| Crystal | Space group | System | Method | Remark | Result |
|---|---|---|---|---|---|
| Hf(CH3)2Cp2 adsorbed on Si-terminated HfSi(210) (axes b < c < a) | - | - | detailed balance with unit sticking on optB88-vdW//rev-vdW-DF2 | the same calculation in rev-vdW-DF2 missed its lab check on binding energies | desorption rate constant at 200 °C, log10(k/s⁻¹) 4.2; desorption rate constant at 300 °C, log10(k/s⁻¹) 6.5; desorption rate constant at 400 °C, log10(k/s⁻¹) 8.2 |
| one Zr adatom at the A step of Pd(111), the step with a square microfacet | - | - | transition-state theory on r2SCAN+rVV10 with PBEsol's prefactor | this method missed its lab check on barriers; the adatom is metastable, as it's lower once it enters or rearranges the surface; the program warned about an electronic state; the slab's magnetism may be an artefact; the prefactor is assumed, and may be tenfold off | single-path rate of adatom descent at the step via atomic exchange at 25 °C 1.1e+08 s⁻¹; single-path rate of adatom descent at the step via atomic exchange at 100 °C 8.8e+08 s⁻¹; single-path rate of adatom descent at the step via atomic exchange at 250 °C 9.1e+09 s⁻¹; single-path rate of adatom descent at the step via atomic exchange at 400 °C 3.3e+10 s⁻¹ |
| a single Pb adatom on bare NiSi(010), in the setting Pnma, whose b is the shortest axis | - | - | r2SCAN+rVV10 | this method missed its lab check on barriers; the thin slab distorts; the surface is metastable, as it has a lower form | adatom migration barrier for hopping in the most favorable direction 0.573 eV |
| adsorbed atomic H on Al/Rh-terminated, (110)-oriented RhAl predosed with F to a coverage of 11.9 × 10¹⁴ atoms/cm² | - | 1.01 nm² cell | rev-vdW-DF2 | the surface itself rearranges; an adsorbed state may be short-lived; the layer has a lower arrangement that the search missed; may include a further rebuilding of the surface | Bader charge on the adsorbate (net) -0.24 e; ΔWF on adsorption 0.13 eV; wavenumber of the stiffest harmonic adsorbate mode 1171 cm⁻¹ |
| gaseous Hf(OEt)4 | - | name: tetraethoxohafnium | binary-encounter-Bethe (BEB) theory on G0W0 levels//ωB97X-D3(BJ) | not checked against measurements | maximum total electron ionization cross section σ_max 35.7 Å²; electron energy E_max at peak ionization cross section 78 eV |
| amorphous In-Ga-Zn oxide (In:Ga:Zn = 2:1:3) | - | O atom (bonded to 2 In, 1 Ga and 1 Zn; 2.66 Å from the defect) at an O vacancy holding two H (charge 0; as two H on metals; the missing O was bonded to 2 In and 2 Zn; nearest metals In at 2.2 Å, In at 2.2 Å, Zn at 2.4 Å, Zn at 3.1 Å and Zn at 3.1 Å) | HSE06 on r2SCAN geometries | such values missed their lab check; a learned potential made the glass | ¹⁷O QCC (C_Q) -2.71 MHz |
| reaction Hf(N(CH3)2)4(NH2)* → Hf(N(CH3)2)4(NH)* + H* on Hf/N-terminated HfN(100) | - | - | harmonic transition-state theory on RPBE//rev-vdW-DF2 | - | base-10 logarithm of the forward reaction rate constant in s⁻¹ at 200 °C 1.6; base-10 logarithm of the forward reaction rate constant in s⁻¹ at 300 °C 3.6; base-10 logarithm of the forward reaction rate constant in s⁻¹ at 400 °C 5.0; log10(k_rev/s⁻¹) at 300 °C, per site at unit coverages -4.7 |
| the reactant complex of the gas-phase ligand exchange Ir(CH2CHCHCH2)Cp + Al(CH3)3 → Ir(CH2CHCHCH2)(CH3) + Al(CH3)2Cp | - | singlet | ωB97M-V//ωB97X-D3(BJ) | not checked against measurements | enthalpy relative to the separated reactants at 298 K -58.2 kJ/mol |
| TiO2:In,H (rutile, 2 In_Ti + 2 H_i in 8 f.u.) | - | lowest arrangement found, stress-free, space group Pm, the ideal rutile cell's axes a ≤ b | PBEsol | not checked against measurements; undoped rutile TiO2 comes out much too soft; includes local shifts around the defects | average Ti polar off-centering along a 0.003 Å; site-averaged Ti polar displacement δb 0.057 Å; polar displacement parallel to c averaged over titanium sites 0.000 Å |
| gas-phase Mo(CH3)2F4 + Al(CH3)3 ligand-exchange product complex before dissociation into Mo(CH3)3F3 and Al(CH3)2F | - | singlet | ωB97X-D3(BJ) | - | separation of the aluminum and fluorine atoms between which the reaction forms a bond 1.80 Å; MBO of the Al–F bond that forms in the reaction 0.58 |
| reaction Cu(vtms)* → Cu* + vtms* on Cu(111) | - | vtms: vinyltrimethylsilane, SiC5H12 | r2SCAN+rVV10//rev-vdW-DF2 | the same calculation in rev-vdW-DF2 missed its lab check; DFT didn't follow the whole path | forward activation barrier from the adsorbed reactant 0.84 eV |
| adsorbed RhCl3 on Rh(111) with preadsorbed CO at 9.9 per nm² | - | 1.01 nm² cell | RPBE//rev-vdW-DF2 | the same calculation in rev-vdW-DF2 missed its lab check on clean surfaces | E_ads (negative if bound) 1.54 eV |
| hexagonal La2O3 | P-3m1 | vanadium (V, which isn't a vacancy) on La's site, net spin 0 μB at charge +2 and 1 μB at charge +1 | r2SCAN | such values missed their lab check | emission FWHM at 0 K for electron capture in charge state +2 0.50 eV |
| amorphous mixed oxide of indium, gallium and zinc in the atomic proportions 1:4:1 | - | O atom (of those within 4 Å) whose 1s level changes most at an O vacancy (charge +2) | HSE06 ΔSCF on r2SCAN geometries | not checked against measurements; a learned potential made the glass; without the cell's charged background, about 0.2 eV higher per unit of positive charge; most sites include a lasting rearrangement of the glass | mean O 1s core-level binding-energy shift over 34 sites (relative to the O mean in the defect-free film) 0.29 eV; O 1s chemical shift with respect to the average O 1s binding energy in the defect-free film, lowest of 34 sites -0.68 eV; O 1s core-level shift (CLS) from the mean O 1s BE of the defect-free film, maximum across 34 sites 1.30 eV; O 1s XPS binding energy shift from the oxygen average of the defect-free film, mean of the 4 sites coordinated to 2 Ga and 1 Zn 0.55 eV; average O 1s binding energy shift of the 11 O atoms coordinated by 3 Ga, with respect to the O average in the defect-free film 0.47 eV; O 1s XPS binding energy shift from the oxygen average of the defect-free film, mean of the 3 sites coordinated to 1 Ga and 2 Zn -0.14 eV |
| monoclinic ZrO2(-111), starting from the bare surface, with 2 F put in place of O at 3.0 per nm² | - | recoil ejection of Zr from the surface, kick along the outward normal to the Zr atom, which has 4 Zr-O and 3 Zr-F bonds to the surface and lies 1.76 Å below the highest atom, 1.33 nm² cell at 0 K | r2SCAN | not checked against measurements; the free atom's calculated spin isn't the real one's | energy required to fully detach neutral Zr without re-optimisation of any atomic positions 25.02 eV |
| bare Ir(111) surface | - | surface Ir atom (bonded to 9 Ir, and to N of the adsorbate; 0.2 Å above the adsorbate-free surface's top heavy atom; one of 2 alike) beside intact adsorbed Hf(NEtMe)4, coverage 0.63 per nm² | RPBE ΔSCF on r2SCAN+rVV10 geometries | its lab check passed, but had no case like this | binding energy of the Ir 4f7/2 photoemission line (zero at the Fermi level, calibrated using one measured line) 60.65 eV; ΔBE(Ir 4f7/2) vs. the substrate peak -0.16 eV |
| aluminum arsenide (AlAs) | F-43m | under a constant hydrostatic pressure of 4 GPa, in shear on (111) along [11-2], other stresses relaxed, stress and strain counted from the hydrostatic state | r2SCAN | - | normal strain εn across the shear plane at γ = 42% -2.8 %; normal strain εn across the shear plane at γ = 45.5% -3.3 % |
| GeSe with an amorphous structure | - | reaction Ge-Ge + HF → Ge-F + H-Ge of one molecule with one Ge-Ge bond, at one 2.62 Å bond picked for a low transition state, with the attacked Ge bonded to 2 Se and 2 Ge, and the leaving Ge to 1 Se and 2 Ge at angles of 81° and 101° to the bond | PBE0-D3(BJ) on r2SCAN+rVV10 geometries | the same calculation in r2SCAN+rVV10 missed its lab check on reaction energies; a learned potential made the glass; other bonds change too | ΔEr with respect to the isolated gas molecule and the empty glass host (exothermic if < 0) 0.97 eV |
| reaction AlI* → Al* + I* on Al/Cu-terminated η2-CuAl(001) (axes b < c < a) | - | - | rev-vdW-DF2 | - | Al–I distance in the transition state, breaking bond 3.21 Å; magnitude of the imaginary frequency at the transition state in the rigid-slab approximation 32 cm⁻¹; net Bader charge of the adsorbate at the transition state -0.34 e; ΔE_ZPE‡ for the forward reaction -0.01 eV |
| hydrogen–nitrogen-vacancy complex in the vicinity of the Si(001)–Si3N4 interface | - | 3.7 Å into the amorphous Si3N4 from interface 1 | HISS | one site in one model; shallow levels aren't counted; the passivant doesn't stay bonded at the defect; its depth differs with its charge | thermodynamically stable charge state with the Fermi level at the Si valence band maximum 2 e; defect charge state with the Fermi level at the Si conduction band edge 0.00 e |
| HfS2 (P-3m1) with 1.04% of the S sites occupied by Cl (3.1×10²⁰ cm⁻³) | - | bulk layered crystal, periodic array of neutral dopants, at the undoped r2SCAN+rVV10 lattice, no spin-orbit coupling | LAK on r2SCAN+rVV10 geometries | the same calculation in HSE06 missed its lab check | Drude effective mass in the c direction of the dopant-free host with the same number of electrons in rigid bands 2.93 m_0; Drude effective mass transverse to the c axis of the dopant-free host with the same number of electrons in rigid bands 0.507 m_0 |
| amorphous HfO2 on amorphous In3GaZn2O8 | - | Ga atom (bonded to 4 O at 1.85 to 1.87 Å; 3.8 Å from the defect's centre; 3.6 Å into the amorphous In3GaZn2O8 from the interface) at an O vacancy with added 2 H (charge +2; 1.3 Å into the amorphous In3GaZn2O8 from the interface) in a stack | PBEsol ΔSCF on HSE06 geometries | atoms' shifts narrowly missed their lab check; one small model of the interface | EB − ⟨EB⟩ for Ga 2p (average taken inside the amorphous In3GaZn2O8 without the defect) 0.77 eV; Ga 2p binding energy shift due to initial-state effects, relative to the line averaged over the interior of the amorphous In3GaZn2O8 before the defect is introduced 0.85 eV; Ga 2p final-state shift, referenced to the mean peak position in the interior of the pristine amorphous In3GaZn2O8 -0.08 eV |
| single H₂O (molecular or dissociated into 2 OH) in a-GaZnO (Ga:Zn = 5:1) | - | - | DD-PBE0 | a learned potential made the glass; not checked against measurements, and a related check on crystals missed | SD over void-adjacent sites of ΔE = E_2OH − E_mol 0.29 eV |
| amorphous mixed oxide of indium, gallium and zinc in the atomic proportions 1:1:2 | - | In atom (with a share of the trapped electrons; neighbours O at 2.16, 2.18, 2.19 and 2.38 Å; nearest metal In at 2.86 Å; 2.07 Å from the defect) at an O vacancy with one H 3.1 Å away (charge -1; as H on metal; the missing O was bonded to 1 In, 1 Ga and 2 Zn; the metals nearest to the vacant site are In at 1.7 Å, In at 2.1 Å, Zn at 2.2 Å, Ga at 2.7 Å and Zn at 3.2 Å) | LAK on r2SCAN geometries | such values missed their lab check, which had only other elements; a learned potential made the glass; metals trap two of the electrons, and in HSE06 such forms are almost never as stable as charge +1; includes a lasting rearrangement of the glass | quadrupole coupling constant C_Q of ¹¹⁵In -269 MHz; EFG tensor asymmetry 0.68 |